monoclinic P21/c ZrO2 with 3.12% cation-site Ba doping and 1.56% of O sites vacant for charge compensation, Zr31BaO63 SQS supercell, one configuration, matched to the polar phase's (111) plane at +1% biaxial strain, own lowest-energy orientation by r2SCAN+rVV10 → mean net Bader charge of Ba 1.52 e, mean net Bader charge of Zr 2.67 e, mean net Bader charge of O -1.34 e
polar orthorhombic (Pca21) HfO2 with Ba on 3.12% of the cation sites and compensating vacancies on 1.56% of the O sites, clamped to the polar phase's (111) plane at 0% biaxial strain, in its own lowest orientation, one quasi-random Hf31BaO63 cell by r2SCAN+rVV10 → mean net Bader charge of Ba 1.52 e, mean net Bader charge of Hf 2.73 e, mean net Bader charge of O -1.36 e